r2SCAN+rVV10 gives KNa2CuO2(110) surface (I4mm) (remark: may be polar) a specific surface energy of 1.00 J m-2. r2SCAN gives AgCuCdSnSe4(110) surface (I-4) a specific surface energy of 0.42 J m-2. r2SCAN gives the (110) surface of Cu2ZnSiTe2S2 (C2) a specific surface energy of 0.31 J m-2. r2SCAN predicts that Fe12Rh(52-70) surface (R-3) has a specific surface energy of 2.47 J m-2. r2SCAN+rVV10 gives YB2C2(101) surface (P4/mbm) a specific surface energy of 2.14 J m-2. r2SCAN predicts that AgCu2TaS4(001) surface (P-42m) has a specific surface energy of 0.40 J m-2. r2SCAN+rVV10 gives Ta4SiTe4(110) surface (Pbam) a specific surface energy of 0.16 J m-2. r2SCAN gives the (301) surface of Sr4Ca11CuO16 (I4/mmm) a specific surface energy of 0.88 J m-2.